| formula | space group | method | remark | energy of mixing from Zn4Sn3SiP8 and Cu4Sn3SiP8 in the C2 structure [meV/atom] |
|---|---|---|---|---|
| ordered ZnCuSn₁.₅Si₀.₅P₄ | C2 | WC | doubtful: it includes the strain energy of another functional's geometry | 12.66 |